Simulation summary

crystal, space group, functional, K_0 [GPa]
Ti5CSb3, P63/mcm, r2SCAN meta-GGA, 117
Ti2TaB4, Immm, r2SCAN meta-GGA, 257
Co2NiAl3, P4/mmm, r2SCAN meta-GGA, 177
RhSi2, Cmce, r2SCAN meta-GGA, 188
La2Pt3Al9, C2/c, r2SCAN meta-GGA, 117
LiBa4CuO4(CO3)2, I-42m, r2SCAN meta-GGA, 77
In7Cr9S24, Cm, r2SCAN meta-GGA, 68
Mn2WO5, C2/c, r2SCAN+U, 148
C14H30N4O10, P-1, r2SCAN+rVV10, 19
TaPd3Au2, Cmmm, r2SCAN meta-GGA, 192
Ba4InSbO8, Cmmm, r2SCAN meta-GGA, 105
ScZrAu2Ga2, P-6m2, r2SCAN meta-GGA, 122
YScIrCu, F-43m, r2SCAN meta-GGA, 118
Sc5P4S, I4/m, r2SCAN meta-GGA, 104
IrAsP, P21/c, r2SCAN meta-GGA, 187
La6Bi3SbSe2, C2/m, r2SCAN+rVV10, 60
La2Pt4Ga3P, P-4m2, r2SCAN meta-GGA, 131
Cu7Ag, Cmmm, r2SCAN meta-GGA, 153
YZn2Sn2, Cmcm, r2SCAN meta-GGA, 70
C24H28B2N16O2Sr, P-1, r2SCAN+rVV10, 13
ordered Zr2.5Ti2.5Ge3, Amm2, r2SCAN meta-GGA, 135
Ni4RuPt3, C2/m, r2SCAN meta-GGA, 225
Sc2CoCuIn4, Amm2, r2SCAN meta-GGA, 85
AgSb2F12, P-1, r2SCAN+rVV10, 24
Ti3VTe6, R-3, r2SCAN+rVV10, 46
CaMg2SbN, P4/mmm, r2SCAN meta-GGA, 76
Y2FeRhGa4, Amm2, r2SCAN meta-GGA, 102
Sn5Se4, P21/c, r2SCAN+rVV10, 28
SrMg4Au2, P42/mnm, r2SCAN meta-GGA, 54
Rh5Pt4, I4/mmm, r2SCAN meta-GGA, 279
Mg2InNbO6, R3, r2SCAN meta-GGA, 164
Mn2PtGe, P4/mmm, r2SCAN meta-GGA, 131